Computed values

formula  space group  method  result
ZrPdAl5  P4/mmm  DFT-r2SCAN  EFG Vzz (Zr) -2.75 ×10²¹ V/m²; (Vxx − Vyy)/Vzz at the Zr site 0.00; Zr quadrupolar coupling magnitude 11.7 MHz; highest Zr NQR frequency 3.51 MHz; EFG Vzz (Pd) 2.47 ×10²¹ V/m²; (Vxx − Vyy)/Vzz at the Pd site 0.00
FeSbO2Br  P2_1  r2SCAN+U+rVV10  EFG Vzz (Br) 12.0 ×10²¹ V/m²; (Vxx − Vyy)/Vzz at the Br site 0.20; Br quadrupolar coupling magnitude 89.8 MHz; highest Br NQR frequency 45.2 MHz
MgSnAsP  Cc  r2SCAN+rVV10  EFG Vzz (As) -21.5 ×10²¹ V/m²; (Vxx − Vyy)/Vzz at the As site 0.65; As quadrupolar coupling magnitude 162 MHz; highest As NQR frequency 86.4 MHz; EFG Vzz (P) -8.38 ×10²¹ V/m²; (Vxx − Vyy)/Vzz at the P site 0.78
Cs2Na2USe4  C2/m  r2SCAN+rVV10  EFG Vzz (Cs) -3.51 ×10²¹ V/m²; (Vxx − Vyy)/Vzz at the Cs site 0.64; Cs quadrupolar coupling magnitude 0.291 MHz; highest Cs NQR frequency 0.060 MHz; EFG Vzz (Na) 0.39 ×10²¹ V/m²; (Vxx − Vyy)/Vzz at the Na site 0.11
kagome iron monostannide  P6/mmm  DFT-r2SCAN  EFG Vzz (Fe) -3.99 ×10²¹ V/m²; (Vxx − Vyy)/Vzz at the Fe site 0.61
AuNbS2  P-6m2  DFT-r2SCAN  EFG Vzz (Nb) -6.20 ×10²¹ V/m²; (Vxx − Vyy)/Vzz at the Nb site 0.00; Nb quadrupolar coupling magnitude 48.0 MHz; highest Nb NQR frequency 8.00 MHz; EFG Vzz (S) 5.38 ×10²¹ V/m²; (Vxx − Vyy)/Vzz at the S site 0.00
Ra2ZnSb2  Ibam  r2SCAN+rVV10  EFG Vzz (Ra) 8.78 ×10²¹ V/m²; (Vxx − Vyy)/Vzz at the Ra site 0.88; EFG Vzz (Zn) 0.31 ×10²¹ V/m²; (Vxx − Vyy)/Vzz at the Zn site 0.72; Zn quadrupolar coupling magnitude 0.925 MHz; highest Zn NQR frequency 0.256 MHz
osarsite (OsAsS)  P2_1/c  DFT-r2SCAN  EFG Vzz (As) 27.5 ×10²¹ V/m²; (Vxx − Vyy)/Vzz at the As site 0.10; As quadrupolar coupling magnitude 207 MHz; highest As NQR frequency 104 MHz; EFG Vzz (S) -3.62 ×10²¹ V/m²; (Vxx − Vyy)/Vzz at the S site 0.34
La2MoO6  C2/c  DFT-r2SCAN  EFG Vzz (Mo) -8.42 ×10²¹ V/m²; (Vxx − Vyy)/Vzz at the Mo site 0.76; Mo quadrupolar coupling magnitude 4.48 MHz; highest Mo NQR frequency 1.23 MHz
Zn3Ga2(SeO3)6  P2_1/c  DFT-r2SCAN  EFG Vzz (Ga) 3.81 ×10²¹ V/m²; (Vxx − Vyy)/Vzz at the Ga site 0.24; Ga quadrupolar coupling magnitude 15.7 MHz; highest Ga NQR frequency 7.95 MHz
Ba2MgPt3Ge4  P-4m2  DFT-r2SCAN  EFG Vzz (Ba) 4.43 ×10²¹ V/m²; (Vxx − Vyy)/Vzz at the Ba site 0.79; Ba quadrupolar coupling magnitude 25.3 MHz; highest Ba NQR frequency 13.9 MHz; EFG Vzz (Mg) -0.17 ×10²¹ V/m²; (Vxx − Vyy)/Vzz at the Mg site 0.00
NaTl2GaI4  P2/m  r2SCAN+rVV10  EFG Vzz (Na) 0.08 ×10²¹ V/m²; (Vxx − Vyy)/Vzz at the Na site 0.13; Na quadrupolar coupling magnitude 0.200 MHz; highest Na NQR frequency 0.100 MHz; EFG Vzz (Ga) 0.28 ×10²¹ V/m²; (Vxx − Vyy)/Vzz at the Ga site 0.17
Y6NiSe5  C2/m  DFT-r2SCAN  EFG Vzz (Ni) -1.66 ×10²¹ V/m²; (Vxx − Vyy)/Vzz at the Ni site 0.82; Ni quadrupolar coupling magnitude 6.50 MHz; highest Ni NQR frequency 3.60 MHz
K2ThMo3O12  C2/c  DFT-r2SCAN  EFG Vzz (K) 1.28 ×10²¹ V/m²; (Vxx − Vyy)/Vzz at the K site 0.59; K quadrupolar coupling magnitude 1.87 MHz; highest K NQR frequency 0.985 MHz; EFG Vzz (Th) 17.4 ×10²¹ V/m²; (Vxx − Vyy)/Vzz at the Th site 0.97
Ba3InBi3  P63/m  r2SCAN+rVV10  EFG Vzz (Ba) 6.39 ×10²¹ V/m²; (Vxx − Vyy)/Vzz at the Ba site 0.84; Ba quadrupolar coupling magnitude 36.5 MHz; highest Ba NQR frequency 20.3 MHz; EFG Vzz (In) 25.3 ×10²¹ V/m²; (Vxx − Vyy)/Vzz at the In site 0.00
YNiRhGe2  I-4m2  DFT-r2SCAN  EFG Vzz (Y) -1.32 ×10²¹ V/m²; (Vxx − Vyy)/Vzz at the Y site 0.00; EFG Vzz (Ni) -1.96 ×10²¹ V/m²; (Vxx − Vyy)/Vzz at the Ni site 0.00; Ni quadrupolar coupling magnitude 7.67 MHz; highest Ni NQR frequency 3.84 MHz